{"formula": "orthorhombic HRhS2", "sg": "#31", "case": "sheet, 2 layers", "xc": "r2SCAN+D3(BJ)", "VBM depth below vacuum [eV]": 5.60}